- Y2MgTe4 [C2/m]: HSE06 with spin–orbit coupling Seebeck coefficient S of the undoped material at 600 K -59 μV/K
- orthorhombic CaIrIn4 [Pmma, #51]: HSE06 with spin–orbit coupling c-axis Seebeck coefficient αc (undoped, T = 300 K) 0 μV/K, c-axis Seebeck coefficient αc (undoped, T = 600 K) -1 μV/K, c-axis Seebeck coefficient αc (undoped, T = 900 K) -2 μV/K
- W2MoS6 [P3m1]: HSE06 with spin–orbit coupling Seebeck coefficient S of the undoped material at 600 K -212 μV/K
- monoclinic GeSb4S7 [P21/m, #11]: r²SCAN with spin–orbit coupling (remark: The undoped crystal's own electrons and holes change the coefficient by 10 μV/K or more up to 10¹⁸ per cm³ at 900 K, and the second set's often at heavier doping and lower temperature too. Those values hang on the gap, and on giving electrons and holes the same relaxation time. r2SCAN usually makes a gap too narrow. HSE06 gives these bands a gap of 1.58 eV) Seebeck coeff. (intrinsic, 2nd most conductive direction, 900 K) 23 μV/K